DFT results

Crystal, Case, Theory, Remark, Result
amorphous In-Ga-Zn oxide (In:Ga:Zn = 2:2:1), "In atom (with a share of the trapped electrons; neighbours O at 2.30, 2.31, 2.53 and 2.61 Å; nearest metal In at 2.99 Å; 3.05 Å from the defect) at interstitial H (charge -1; as a hydroxyl; nearest metals Ga at 2.4 Å, In at 2.4 Å, Zn at 2.5 Å, Zn at 2.7 Å and In at 3.1 Å)", LAK on r2SCAN geometries, "such values missed their lab check, which had only other elements; a learned potential made the glass; metals trap two of the electrons, and in HSE06 such forms are almost never as stable as charge +1; includes a lasting rearrangement of the glass", indium-115 quadrupolar coupling C_Q 174 MHz; quadrupolar asymmetry 0.60
amorphous In-Ga-Zn oxide (In:Ga:Zn = 3:1:2), "In atom (bonded to 6 O at 2.13 to 2.33 Å), defect-free, quenched sample 1", r2SCAN meta-GGA, "such values missed their lab check, which had only other elements; a learned potential made the glass", indium-115 quadrupolar coupling C_Q -193 MHz; quadrupolar asymmetry 0.14
amorphous InGaO_x (In/Ga = 2/1), "In atom (bonded to 5 O; 3.20 Å from the defect) at interstitial H (charge +1; as a hydroxyl; nearest metals Ga at 2.4 Å, In at 2.7 Å, Ga at 2.8 Å, Ga at 3.0 Å and In at 3.2 Å)", HSE06 on r2SCAN geometries, "such values missed their lab check, which had only other elements; a learned potential made the glass", indium-115 quadrupolar coupling C_Q -228 MHz
amorphous In2O3, "In atom (bonded to 6 O; 2.73 Å from the defect) at interstitial H (charge +1; as a hydroxyl; nearest metals In at 2.5 Å, In at 2.6 Å, In at 2.7 Å, In at 2.7 Å and In at 2.7 Å)", r2SCAN meta-GGA, "such values missed their lab check, which had only other elements; a learned potential made the glass", indium-115 quadrupolar coupling C_Q 358 MHz; quadrupolar asymmetry 0.09